Q: What does LAK ΔSCF on r2SCAN geometries give for a Zn atom (neighbours O at 1.94, 1.94 and 2.09 Å; H at 1.62 Å; nearest metal Zn at 2.85 Å; 1.62 Å from the defect) at interstitial H (charge -1; as H on metal; nearest metals Zn at 1.6 Å, Zn at 1.7 Å, In at 3.2 Å, In at 3.4 Å and Zn at 3.4 Å) in InGaZnO4 in a low-density amorphous state at 5.53 g/cm³ (remark: not checked against measurements; a learned potential made the glass; usually not the lowest form at this charge; without the cell's charged background, about 0.2 eV higher per unit of positive charge)?
A: The ΔBE(Zn 2p) relative to the Zn mean in the defect-free film is 0.17 eV.